Computed values

rVV10 gives α-oxygen (at a pressure of 1.5 GPa) a maximum atom-resolved spin moment of 0.645 μ_B.